Computed values

With rev-vdW-DF2, we obtain for AlCl3 adsorbed on I-precovered (5.7 nm⁻²) Al-terminated Al3Ta(110) (supercell area of 1.4 nm²) a minimum bond length from adsorbed-species chlorine to surface aluminum of 2.47 Å and a max. Al-Cl bond length (adsorbate) of 2.24 Å.
With rev-vdW-DF2, we obtain for Al(CH3)2ClF adsorbed on Al-terminated D023-ZrAl3(110) a minimum bond length from adsorbed-species chlorine to surface aluminum of 2.39 Å, a minimum bond length from adsorbed-species fluorine to surface aluminum of 1.85 Å, a max. Al-C bond length (adsorbate) of 1.96 Å, a length of the Al–Cl bond in the adsorbed state of 2.31 Å and a length of the Al–F bond in the adsorbed state of 1.82 Å.
Calculations on Cl atom adsorbed on the Al-terminated NiAl(100) surface with rev-vdW-DF2 yield a minimum bond length from adsorbed-species chlorine to surface aluminum of 2.40 Å.